DFT results

We ran r2SCAN+rVV10 on a free-standing (110) film of 4 cation layers cut from rutile (P42/mnm) GeO2 (2×1 cell, with 4 HF taken up on each face per 36 Å² cell) (remark: not checked against measurements) and found that its mean bond length in cation plane 1 from each surface, averaged over both sides is 1.880 Å and its mean bond length in cation plane 2 from each surface, averaged over both sides is 1.887 Å.
When a 4-cation-layer (10-10) free-standing slab of La2O3 in the hexagonal P-3m1 phase (planes indexed in a 3.9 × 3.9 × 6.1 Å lattice, (2×1) surface mesh, loading of 5 H2O/48 Å² on each face) is calculated with r2SCAN+rVV10 (remark: not checked against measurements), the mean bond length in cation plane 1 from each surface, averaged over both sides is 2.526 Å and the mean bond length in cation plane 2 from each surface, averaged over both sides is 2.448 Å.